Simulation summary

Formula; Symmetry; Theory; Volume [Å³ per atom]
HfPd6In; P4/mmm; HSE06; 16
Ba4SnGeP4; P21; PBEsol; 30
ZrCoCuSi2; F222; MACE-MPA-0 (machine-learned potential); 14
MgZn2Al3Sb3Te3; Cm; WC; 30